Q: What does r2SCAN+D3(BJ) give for a 2D slab of Zr2VTe6 (space group C2/m, no. 12) (2-layer slab)?
A: The work function is 5.33 eV.

Q: What does GGA-PBEsol give for a (11-20) slab of MoRu2Co (space group P-6m2, no. 187) (t_film = 6.7 Å)?
A: The work function is 4.31 eV.

Task: estimate the LDA result for a (110) slab of Au4Ag7Sb (space group C2/m, no. 12) (t_film = 11.2 Å).
Answer: work function 4.74 eV

Task: estimate the GGA-PBEsol result for a (0001) slab of Cr2Mn (slab thickness ca. 12 Å, Miller indices {111} in the underlying cubic lattice, V substitution at the outermost Cr positions).
Answer: work function 3.56 eV

Q: What does WC give for a (110) slab of Zr3Mn2Zn (space group P4/mmm, no. 123) (t_film = 6.8 Å)?
A: The work function is 3.66 eV.

Task: estimate the HSE result for a (101) slab of PdSn4 (space group P4/nbm, no. 125) (t_film = 8.5 Å).
Answer: work function 4.21 eV

Task: estimate the r²SCAN result for a (10-10) slab of Mn3Sn (space group P63/mmc, no. 194) (t_film = 9.3 Å) (remark: doubtful).
Answer: work function 4.25 eV

Task: estimate the r2SCAN+SOC result for the (10-10) surface of Nb4W3Mo2 (space group P-3m1) (15.6 Å film).
Answer: work function 3.94 eV

Q: What does r²SCAN give for a (010) slab of TaAu5 (space group Amm2, no. 38) (t_film = 4.2 Å)?
A: The work function is 4.86 eV.

Task: estimate the HSE result for a (001) slab of TiPdP (~11 Å thick, indexed on the ordered crystal's axes, outermost Ti replaced by Hf).
Answer: work function 3.71 eV

Task: estimate the LDA result for a (010) slab of CuTiGe (space group Pnma, no. 62) (t_film = 3.8 Å).
Answer: work function 4.45 eV

Q: What does vdW-DF2 give for a (10-10) slab of TiCoAl (space group P63/mmc, no. 194) (t_film = 3.6 Å)?
A: The work function is 2.70 eV.